Task: estimate the LDA result for tetragonal Mg₅OTe₄ (space group I4̄m2, No. 119) (remark: doubtful: it includes the strain energy of another functional's geometry).
Answer: formation energy per atom -1.12 eV atom⁻¹

Q: What does GGA-PBEsol give for orthorhombic Fe₄PtNi (space group Cmmm, No. 65)?
A: The formation energy per atom is -0.04 eV atom⁻¹.

Q: What does RPA@r²SCAN give for tetragonal Hf₄PtRh (space group P4/mmm, No. 123)?
A: The formation energy per atom is -0.67 eV atom⁻¹.

Q: What does GGA-PBEsol give for YNbO4 (space group I41/amd)?
A: The formation energy per atom is -3.13 eV atom⁻¹.

Q: What does revTPSS give for CuIn2SnBi (space group P3m1) (remark: doubtful: it includes the strain energy of another functional's geometry)?
A: The formation energy per atom is 0.10 eV atom⁻¹.

Task: estimate the GGA-PBEsol result for tetragonal AlLaRu₂Ge₂ (space group P4mm, No. 99).
Answer: formation energy per atom -0.46 eV atom⁻¹

Task: estimate the WC result for cubic ScPtNiSn (space group F4̄3m, No. 216).
Answer: formation energy per atom -0.76 eV atom⁻¹

Task: estimate the LDA result for 6H-Ba₃SrTa₂O₉ (remark: doubtful: it includes the strain energy of another functional's geometry).
Answer: formation energy per atom -3.32 eV atom⁻¹

Q: What does PET-OMAD-S (machine-learned potential) give for tetragonal Mg₃RhCd₂ (space group P4/mmm, No. 123)?
A: The formation energy per atom is -0.26 eV atom⁻¹.

Q: What does r²SCAN give for In4PNSb2 (space group Amm2)?
A: The formation energy per atom is 0.00 eV atom⁻¹.

Q: What does r²SCAN+D3(BJ) give for monoclinic BaPtO₃ (space group C2/m, No. 12) (remark: doubtful: it includes the strain energy of another functional's geometry)?
A: The formation energy per atom is -1.74 eV atom⁻¹.

Q: What does GGA-PBEsol give for TiAlB4 (space group P6/mmm) (2 + 2 superlattice)?
A: The formation energy per atom is -0.57 eV atom⁻¹.

Q: What does RPA@r²SCAN give for cubic HfOsIrAl (space group F4̄3m, No. 216)?
A: The formation energy per atom is -0.85 eV atom⁻¹.

Task: estimate the HSE result for cubic CuAg (space group Fd3̄m, No. 227) (remark: doubtful: it includes the strain energy of another functional's geometry).
Answer: formation energy per atom 0.11 eV atom⁻¹

Task: estimate the GGA-PBEsol result for monoclinic ScAsS₂ (space group C2/c, No. 15).
Answer: formation energy per atom -1.02 eV atom⁻¹

Task: estimate the rSCAN result for cubic K₂HfNbO₆ (space group Fm3̄m, No. 225) (remark: doubtful: it includes the strain energy of another functional's geometry).
Answer: formation energy per atom -2.83 eV atom⁻¹

Task: estimate the GGA-PBEsol result for rhombohedral Ti₄ZrV₃C₄ (space group R3m, No. 160).
Answer: formation energy per atom -0.58 eV atom⁻¹

Q: What does HSE06+D3(BJ) give for monoclinic PoSe₂ (space group C2/m, No. 12)?
A: The formation energy per atom is -0.06 eV atom⁻¹.

Q: What does r²SCAN give for orthorhombic Rb₂K₃AuO₂Te (space group Pmm2, No. 25)?
A: The formation energy per atom is -1.19 eV atom⁻¹.

Q: What does PET-OMat-S (machine-learned potential) give for KTlS (space group P3m1)?
A: The formation energy per atom is -0.73 eV atom⁻¹.

Q: What does PBEsol+D3 give for CaGaPO (space group P3m1)?
A: The formation energy per atom is -1.69 eV atom⁻¹.

Q: What does PET-OMat-S (machine-learned potential) give for monoclinic Mg₂Hg₄Se₅S (space group Cm, No. 8)?
A: The formation energy per atom is -0.54 eV atom⁻¹.

Task: estimate the rVV10 result for triclinic W₂SeS₂Te (space group P1, No. 1) (remark: doubtful: it relaxed to a cell whose proportions differ from the given one's by over 8%).
Answer: formation energy per atom -0.53 eV atom⁻¹

Task: estimate the r²SCAN result for monoclinic Ca₂ZnO₃ (space group C2/m, No. 12).
Answer: formation energy per atom -2.60 eV atom⁻¹